DFT results

| Compound | Space group | System | Functional | Remark | Result |
|---|---|---|---|---|---|
| Nb2W2S7Se | P3m1 | - | WC | - | DOS within ~0.4 eV of E$_F$ 0.375 states/eV per atom |
| monoclinic Al$_2$Ga$_3$In$_3$N$_8$ | #6 | neutral N vacancy (site 8 of 8), calculated in a cell of 32 atoms | HSE06 hybrid DFT | doubtful: the moment doesn't fit the electron count, so bands are partly filled on this k-mesh | calculated maximum bandgap in the neighbourhood of the Fermi energy 1.658 eV; calculated occupied-unoccupied gap 0.000 eV; net spin magnetic moment per cell 0.750 μ_B; maximum local spin moment 0.089 μ_B |
| tetragonal Zn$_2$Hg$_2$MgSe$_5$ | #119 | - | r²SCAN+D4 | - | harmonic mean of the directional hole effective masses 0.220 m_e |
| rhombohedral NiCoRhIr | #160 | - | MACE-MPA-0 (machine-learned potential) | - | formation energy per atom 0.1 eV atom⁻¹ |